* W3NbS4Te4 (Pm), -1.2% biaxial strain in the (010) plane: r²SCAN+D3(BJ) volume 22.1 Å³ per atom
* CuPt-ordered InGaSb2 (R3m): revPBE (remark: doubtful: it includes the strain energy of another functional's geometry) energy relative to the Cm structure -167.3 meV/atom
* argutite (GeO₂), +2.25% biaxial strain in the (110) plane, other dimensions held: PBEsol calculated smallest direct gap 0.534 eV [experimental value: unstrained GeO2 (rutile, P42/mnm): band gap = 4.68 eV]
* wurtzite BeTe (P63mc): SevenNet-0 (machine-learned potential) formation energy -0.39 eV per atom
* monoclinic ordered CdSe₀.₂₅S₀.₂₅Te₀.₅ (Pm, #6), +2.4% biaxial strain in the (001) plane: r2SCAN lattice constant a 7.445 Å, lattice constant b 4.548 Å, lattice constant c 7.506 Å, density 5.331 g/cm³, mean distance to the nearest neighbour 2.673 Å, shortest distance from S to its first shell of neighbours 2.574 Å
* orthorhombic ordered Ba₀.₅Sr₀.₅ZrO₃ (Pmm2, #25): PBEsol calculated band gap 3.23 eV
* monoclinic VNb₂Ta₃N₆ (Pm, #6), -3% biaxial strain in the (100) plane: PET-OMat-S (machine-learned potential) volume 10.2 Å³ per atom
* HfO2, sheet, +1.2% biaxial strain in its plane: HSEsol calculated band gap 6.45 eV
* rhombohedral Al₄NiPt₃ (R3, #146), +0.5% biaxial strain in the (0001) plane: EAM (force field) energy relative to the unstrained cell 0.247 meV/atom, mean in-plane stress, positive in tension 0.624 GPa
* cubic CoP₃ (Im3̄, #204), -0.75% biaxial strain in the (111) plane: PBEsol (remark: doubtful) density of states within about 0.4 eV of the Fermi level 0.057 states/eV per atom
* trigonal ordered SnS₀.₆Se₁.₄ (P3m1, #156), +1.5% biaxial strain in the (0001) plane: HSE06@PBE calculated band gap 1.37 eV
* WMo3S4Se4 (Cm), +4.5% uniaxial strain along [001]: PBE+D3(BJ) hole mass (harmonic mean over directions) 0.716 m_e, energy relative to the unstrained cell 20.84 meV/atom, uniaxial stress, positive in tension 7.721 GPa